dissociative electron ionisation of an isolated IrO2Cl2 molecule giving neutral IrOCl2, O⁺ and 2 outgoing electrons | CCSD(T)//ωB97X-D3(BJ) (remark: not checked against measurements; some of this molecule's thresholds have a large triples correction) | thermochemical threshold energy at 0 K: 16.68 eV